At the DFT (r2SCAN) level, NaCuC$_2$ [P4/mmm] (-1% [100] uniaxial strain) shows an energy relative to the unstrained cell of 0.222 meV/atom and a uniaxial stress, positive in tension of -0.419 GPa.

At the DFT (r2SCAN) level, ScInAl2N4 [P-4m2] (+1.6% biaxial strain in the (001) plane) shows an energy relative to the unstrained cell of 3.713 meV/atom and a mean in-plane stress, positive in tension of 2.924 GPa.

According to DFT (r2SCAN), In$_3$Al$_2$PSb$_4$ [R3m] (+1% (0001) biaxial strain) has an energy relative to the unstrained cell of 2.086 meV/atom and a mean in-plane stress, positive in tension of 1.065 GPa.

At the WC level, wurtzite indium phosphide [P6$_3$mc] (-0.75% [1-100] uniaxial strain) shows an energy relative to the unstrained cell of 0.419 meV/atom and a uniaxial stress, positive in tension of -0.660 GPa.